DFT results

Zn$_2$GaPN$_4$ (I$\bar{4}$) by r²SCAN (remark: without LO-TO splitting) → highest zone-center phonon frequency 884 cm⁻¹
GaSb (P42/mnm), (001) surface, 4.3 Å film by SevenNet-0 (machine-learned potential) → surface energy 0.3 J/m²
NaSO$_2$ (P2/c), (0 0 1) facet, film 5.8 angstroms in thickness by r²SCAN → computed smallest direct gap 3.032 eV
MgLa$_2$Cu$_3$Zn$_4$ (P$\bar{4}$m2), neutral Cu-site vacancy (5-fold site), 30 atoms per supercell, pure elements as reference by r²SCAN → formation energy 0.6 eV
famatinite Cu3SbS4 (I-42m), Sn substituting for Cu (site 2 of 2), 1 in 12 by SOGGA (remark: doubtful: it includes the strain energy of another functional's geometry) → substitution energy 1.0 eV
Na$_2$TlAs (P2$_1$/m) by r2SCAN+D4 → mean electron effective mass 0.14 electron masses
Y$_2$AuZn$_7$ (C222), Al substituting for Zn (site 2 of 5), substituted fraction x = 1/21 by SG4 (remark: doubtful: it includes the strain energy of another functional's geometry) → substitution energy -0.4 eV
CrTaC$_2$ (P4/mmm), (1 1 0) facet, film 10.8 angstroms in thickness by MACE-MPA-0 (machine-learned potential) → surface energy 1.6 J/m²
Ga$_3$AlPSb$_3$, (11$\bar{2}$0) surface slab, ~8 Å thick, indexed on the ordered crystal's axes by HSE (remark: doubtful: this k-mesh is coarse for a metal) → electron affinity 3.7 eV
La2RuPd (Fm-3m), neutral Ru-on-La antisite, 32-atom cell by WC → density of states within about 0.4 eV of the Fermi level 0.709 states/eV per atom
RuK₂Cl₄Br₂ (I4/mmm, #139) by r2SCAN+D3(BJ)-ATM → net magnetic moment 0.2 μB per atom
ZnGePAs (I212121), B substituting for Ge, 1 in 8 by PET-OMat-S (machine-learned potential) → substitution energy 0.7 eV
TiCoAl2, (11-20) film, about 8 Å thick (on the ordered crystal's own axes) by GGA-PBEsol → computed band gap 0.0 eV
VPt$_2$S$_3$Se$_3$ (Cm), 2D slab, thickness 1 layer by r2SCAN+D3(BJ) (remark: doubtful) → electron affinity 4.9 eV
HfS₂TaTe₂ (P3m1), neutral Ta_Te center (next to 3 Ta), 24-atom supercell by rev-vdW-DF2 → density of states within about 0.4 eV of the Fermi level 0.451 states/eV per atom
FePt$_2$Ni$_5$ (Cmmm), neutral Ni-site vacancy (site 2 of 3), 32 atoms per supercell, pure elements as reference by PET-OMat-S (machine-learned potential) → formation energy 1.5 eV
LaSnO, (100) film, about 10 Å thick (on the ordered crystal's own axes), with Gd for the outermost La by GGA-PBEsol → spin polarisation near the Fermi level -6.80 %, largest spin moment on one atom 6.763 μB
Rh$_2$In$_2$Sn, (10$\bar{1}$0) surface slab, ≈8-Å-thick layer with the outermost In substituted by Pb, indices in the ordered crystal's lattice basis by HSEsol+SOC → computed band gap 0.0 eV
Cs2PtSSe (Imm2), Rb substituting for Cs, 25% Rb by HSE → lattice constant a 3.749 Å, lattice constant b 10.51 Å, lattice constant c 7.702 Å, mean distance from the doped site to its 17 nearest neighbours 3.938 Å, change in volume per atom -2.004 %
In$_3$PSb$_2$ (Cm), (0 1 0) facet, film 20.1 angstroms in thickness by GGA-PBEsol → electron affinity 4.3 eV
Rb$_2$N$_3$I (P4/mbm), Se substituting for N (5-fold site), substituted fraction x = 1/12 by r2SCAN+D3(BJ)-ATM → substitution energy 2.0 eV
Mg$_2$Au$_2$Ag (P4/mbm), (1 0 1) facet, film 11.9 angstroms in thickness by r²SCAN → mean distance to the nearest neighbour 2.705 Å, distance between the film's outermost nuclei 10.90 Å, shortest distance between two atoms 2.598 Å
Fe$_{12}$Pd$_3$Pt (Im$\bar{3}$m) by MACE-MPA-0 (machine-learned potential) → formation energy 0.0 eV per atom
Hf$_2$Pt$_2$InSb (I$\bar{4}$2d) by HSEsol → computed smallest direct gap 1.182 eV
Li$_3$Ba$_2$NbN$_4$ (C2/c) by HSE → computed smallest direct gap 3.563 eV
TaRh$_2$ (Cmcm) by HISS → computed band gap 0.0 eV
5H-CaAlSi, Zr substituting for Ca (site 3 of 3), substituted fraction x = 1/15 by GGA-PBEsol → substitution energy 0.1 eV
Cs$_2$LiSb (Cmcm), (0 1 0) facet, film 17.5 angstroms in thickness by rev-vdW-DF2 → ionization potential 2.4 eV
Pt$_3$Zn$_2$ (P4/mmm), (1 1 0) facet, film 7.9 angstroms in thickness by r²SCAN → surface energy 1.8 J/m²
ordered Cd$_{0.5}$Hg$_{0.5}$S (Pmc2$_1$), (0 1 0) facet, film 21.5 angstroms in thickness by GGA-PBEsol → surface energy 0.2 J/m²
SnSi$_3$CGe$_3$ (Pm), P substituting for Ge (site 3 of 6), substituted fraction x = 1/12 by r²SCAN → substitution energy -0.1 eV
Pb$_4$Sn$_2$Te$_5$Se (C2/m) by mBJ → computed band gap 0.7 eV